| crystal | space group | system | theory | remark | result |
|---|---|---|---|---|---|
| ZrMg | P-6m2, hexagonal | - | r²SCAN | doubtful | mean Fermi velocity 3.719 10⁵ m/s |
| Pb3Sn | P-4m2 | - | r²SCAN | doubtful | mean Fermi velocity 7.053 10⁵ m/s |
| Pb2CGe | R3m, rhombohedral | - | PBE+D3 | doubtful | mean Fermi velocity 8.209 10⁵ m/s |
| ZrHfN2 | P-6m2, hexagonal | ε_biax = -0.8% in the (0001) plane | TPSS | doubtful | mean Fermi velocity 4.980 10⁵ m/s |
| B2 AlIr | Pm-3m, cubic | - | GGA-PBE | - | mean Fermi velocity 4.363 10⁵ m/s; Drude plasma energy (mean over directions) 4.367 eV; resistivity times mean free path, ρλ (mean over directions) 22.90 10⁻¹⁶ Ω m² |
| CsCl-type ZrCu | - | ε_biax = +1% in the (111) plane | GGA-PBE | - | mean Fermi velocity 2.924 10⁵ m/s |
| HfN (hafnium mononitride) | F-43m, cubic | pressurized to 5 GPa | GGA-PBE | doubtful | mean Fermi velocity 7.608 10⁵ m/s |
| Fe3Ni | Fm-3m | at 9 GPa | GGA-PBEsol | - | mean Fermi velocity 1.890 10⁵ m/s; spin polarisation near the Fermi level -58.18 %; largest spin moment on one atom 2.572 μB |
| InCuAg | P3m1, trigonal | - | r2SCAN+rVV10 | doubtful | mean Fermi velocity 10.43 10⁵ m/s |
| TiS (titanium(II) sulfide) | P-6m2, hexagonal | uniaxial strain ε = +2% along [0001] | GGA-PBE | - | mean Fermi velocity 2.238 10⁵ m/s; energy relative to the unstrained cell 4.392 meV/atom; uniaxial stress, positive in tension 5.230 GPa |
| Al3Cu | P4/mmm, tetragonal | - | GGA-PBEsol | doubtful | mean Fermi velocity 11.06 10⁵ m/s |
| ZrN (zirconium mononitride) | P6_3/mmc, hexagonal | uniaxial strain ε = +0.75% along [11-20] | GGA-PBEsol | doubtful | mean Fermi velocity 4.761 10⁵ m/s |